Simulation summary

| crystal | symmetry | theory | result |
|---|---|---|---|
| NbCdO₃F | P2₁/m | r2SCAN shifted to the HSE06 gap | long-wavelength index of refraction 1.95; ε∞ 3.79; n(589 nm) 1.99; long-wavelength birefringence 0.141; birefringence Δn at 589 nm 0.150; Abbe value 33 |
| Fe₂PbKBr₈ | C2/m | r2SCAN+U+rVV10 | mean Bader charge on potassium atoms 0.87 e; mean Bader charge on lead atoms 1.23 e; mean Bader charge on iron atoms 1.33 e; mean Bader charge on bromine atoms -0.60 e |